DFT results

At the DFT-r2SCAN level, HfN2Ta (P4/mmm) shows a root-mean-square Fermi velocity of 10.32 10⁵ m/s, a plasma frequency along a of 9.90 eV, a plasma frequency along b of 9.90 eV and a plasma frequency along c of 9.50 eV.
At the DFT-r2SCAN level, Pt9Rb10S14 (R3m) shows a volume of 28.2 Å³ per atom.
At the DFT-r2SCAN level, COs7V2 (P6_3/mmc) shows a reflectance at 58.4 nm by TDDFT of 38.7 %, a reflectance at 30.4 nm by TDDFT of 1.05 %, a depth of absorption at 58.4 nm by TDDFT of 3.9 nm and a depth of absorption at 30.4 nm by TDDFT of 20.0 nm.
At the r2SCAN+U level, Cu3GaIn2O6 (P6_3/mcm) shows a shear modulus of 46 GPa and a Young's modulus of 124 GPa.
At the r2SCAN+D4 level, C2ScY2 (P-3m1) shows a volume of 19.3 Å³ per atom.
According to DFT-r2SCAN, a GaS4Sc5(310) slab (I4/m) has a work function of 3.26 eV.
At the DFT-r2SCAN level, Cu4GaZn3 (R-3m) shows a volume of 12.6 Å³ per atom.
According to DFT-r2SCAN, an AlNaO5SrTi(310) slab (C2) has a surface energy of 1.19 J/m².